Calculated properties

Calculations on the W(110)–AlF$_{3}$(01−12) (rhombohedral trifluoride structure) interface with r2SCAN+rVV10 yield an interfacial distance of 2.08 Å. Calculations on the Cu(001)–La$_{2}$SiO$_{5}$(100) (X1 oxyorthosilicate structure) interface with r2SCAN+rVV10 yield an interfacial distance of 2.24 Å. Calculations on In(101) on ZrO2-ended BaZrO3(001) (cubic perovskite structure) with r2SCAN+rVV10 yield an interfacial distance of 2.68 Å. Calculations on the Cd(0001)–MgF$_{2}$(110) (rutile structure) interface with r2SCAN+rVV10 yield an interfacial distance of 2.51 Å. With r2SCAN+rVV10, we obtain for the Sn(100)–ZrO$_{2}$(101) (tetragonal zirconia structure) interface an interfacial distance of 2.36 Å. With r2SCAN+rVV10, we obtain for the Pd(001)–ZrSiO$_{4}$(101) (zircon structure) interface an interfacial distance of 2.09 Å. Calculations on Ru(0001) on Sb2O3(100) (valentinite structure) with r2SCAN+rVV10 yield an interfacial distance of 2.16 Å. Calculations on the Cr(110)–AlF$_{3}$(01−12) (rhombohedral trifluoride structure) interface with r2SCAN+rVV10 yield an interfacial distance of 1.57 Å.